AlN(0001), with three F for every four top Al atoms, surface Al atom (bonded to 3 N and F; 1.8 Å below the adsorbate-free surface's top heavy atom; one of 2 alike) beside reacted HBr (split into Br (on Al) and H (on F)), coverage 1.00 per nm² / HSE06 ΔSCF on r2SCAN+rVV10 geometries (remark: its lab check passed, but had no case like this; the slab has an unscreened polarization field; the slab's own field lowers the top's lines by roughly 0.55 eV against the substrate's; its calibration, in a metal, may not carry over; other products may be lower) / Al 2p3/2 binding energy (referenced to the vacuum level of the adsorbate-free surface, calibrated to one measured line): 81.05 eV
bare non-crystalline Al<sub>2</sub>O<sub>3</sub>, surface Al atom (bonded to 4 O; 2.4 Å below the adsorbate-free surface's top heavy atom) beside reacted InMe3 (split into C2H6In (on O) and CH3 (on Al)), adsorption density 0.90 nm⁻² / PBEsol ΔSCF on r2SCAN+rVV10 geometries (remark: its lab check passed, but had no case like this; one small patch, and a learned potential made the glass; its calibration, in a metal, may not carry over; other products may be lower) / Al 2p3/2 binding energy (referenced to the vacuum level of the adsorbate-free surface, calibrated to one measured line): 80.07 eV
clean Al(111) surface, surface Al atom (bonded to 8 Al, and to O of the adsorbate; level with the adsorbate-free surface's top heavy atom; one of 2 alike) beside the adsorbed product of the step OMe* → H2C=O* + H* (earlier: OMe is adsorbed alone), adsorption density 0.91 nm⁻² / PBEsol ΔSCF on r2SCAN+rVV10 geometries (remark: its lab check passed, but had no case like this; the product may have lower forms) / BE(Al 2p3/2) relative to the Fermi edge with single-line experimental calibration: 73.12 eV / ΔBE(Al 2p3/2) vs. the substrate peak: 0.48 eV